According to r2SCAN, cubic Zr3V3C (Fd-3m) has a one-dimensional r.m.s. amplitude of vibration of zirconium atoms at 0 K of 0.036 angstrom, a one-dimensional r.m.s. amplitude of vibration of vanadium atoms at 0 K of 0.047 angstrom and a one-dimensional r.m.s. amplitude of vibration of carbon atoms at 0 K of 0.056 angstrom.
According to r2SCAN, rhombohedral Ca3Pd2 (R-3) has a one-dimensional r.m.s. amplitude of vibration of calcium atoms at 0 K of 0.056 angstrom and a one-dimensional r.m.s. amplitude of vibration of palladium atoms at 0 K of 0.047 angstrom.
According to r2SCAN, D022 TaPd3 has a one-dimensional r.m.s. amplitude of vibration of tantalum atoms at 0 K of 0.029 angstrom and a one-dimensional r.m.s. amplitude of vibration of palladium atoms at 0 K of 0.034 angstrom.
At the r2SCAN level, cubic KZnF3 shows a one-dimensional r.m.s. amplitude of vibration of potassium atoms at 0 K of 0.060 angstrom, a one-dimensional r.m.s. amplitude of vibration of zinc atoms at 0 K of 0.040 angstrom and a one-dimensional r.m.s. amplitude of vibration of fluorine atoms at 0 K of 0.069 angstrom.
At the r2SCAN+rVV10 level, rhombohedral VSb3Se8 (R-3m) shows a one-dimensional r.m.s. amplitude of vibration of vanadium atoms at 0 K of 0.044 angstrom, a one-dimensional r.m.s. amplitude of vibration of antimony atoms at 0 K of 0.039 angstrom and a one-dimensional r.m.s. amplitude of vibration of selenium atoms at 0 K of 0.044 angstrom.
At the r2SCAN+rVV10 level, tetragonal MgSnBi2 (I-42d) shows a one-dimensional r.m.s. amplitude of vibration of magnesium atoms at 0 K of 0.067 angstrom, a one-dimensional r.m.s. amplitude of vibration of tin atoms at 0 K of 0.044 angstrom and a one-dimensional r.m.s. amplitude of vibration of bismuth atoms at 0 K of 0.042 angstrom.
At the r2SCAN level, monoclinic LiRhS4 (P21/c) shows a one-dimensional r.m.s. amplitude of vibration of lithium atoms at 0 K of 0.087 angstrom, a one-dimensional r.m.s. amplitude of vibration of rhodium atoms at 0 K of 0.032 angstrom and a one-dimensional r.m.s. amplitude of vibration of sulfur atoms at 0 K of 0.047 angstrom.
According to r2SCAN, Cr3B2 (P4/mbm) has a one-dimensional r.m.s. amplitude of vibration of chromium atoms at 0 K of 0.036 angstrom and a one-dimensional r.m.s. amplitude of vibration of boron atoms at 0 K of 0.053 angstrom.